DFT results

Calculations on Zn(AsF6)2 [P-1] with r2SCAN+rVV10 yield a K/G of 1.49, a longitudinal wave speed cL of 3.60 km/s, a transverse sound velocity of 2.14 km/s, a Debye sound velocity vD of 2.37 km/s, a Debye temperature TD of 311 K and a minimum lattice contribution to the thermal conductivity of 0.85 W/m·K.
With r2SCAN+U+rVV10, we obtain for Cs3Cu2HgCl9 (cesium copper mercury chloride) [P-3m1, no. 164] a net magnetization of 0.1 μB per atom.
Calculations on BaSr3Sb3 (barium strontium antimonide) [P213, no. 198] with r2SCAN+rVV10 yield a DOS at the Fermi level (SOC included) of 0.68 per eV per atom.
With DFT-r2SCAN, we obtain for Cu3Ag3Zn2 intermetallic [Amm2, no. 38] an absorptive part of the interband relative permittivity at 3 eV of 5.3 and an absorptive part of the interband relative permittivity at 5 eV of 4.1.
Calculations on Nb2VRu9 intermetallic [P4/mmm, no. 123] with DFT-r2SCAN yield a cell volume per atom of 14 A^3/atom.
With DFT-r2SCAN, we obtain for Mg8SnBi2 intermetallic [C2/m, no. 12] a bismuth 6p occupation number per atom of 4.5 and a mean energy of the filled bismuth 6p states measured from the Fermi level of -3.03 eV.
Calculations on La5Rh2Sb [I4/mcm] with DFT-r2SCAN yield a log-log slope of magnetic moment versus volume of 3.18 and a modulus of hydrostatic compression of 52.5 GPa.
Calculations on LaRhPN [P4/nmm, no. 129] with DFT-r2SCAN yield an absorptive part of the interband relative permittivity at 0.5 eV of 24, an absorptive part of the interband relative permittivity at 0.75 eV of 20, an absorptive part of the interband relative permittivity at 1 eV of 12, an absorptive part of the interband relative permittivity at 1.25 eV of 9.0, an absorptive part of the interband relative permittivity at 1.5 eV of 6.9 and an absorptive part of the interband relative permittivity at 2 eV of 7.2.